{"compound": "Al3Ti", "space_group": "I4/mmm", "system": "Ir incorporated on the Al sublattice, the lowest of the inequivalent sites", "method": "PBEsol on r2SCAN geometries", "remark": "not checked against measurements", "solution energy (against bulk Ir and bulk Al) [eV]": -0.33}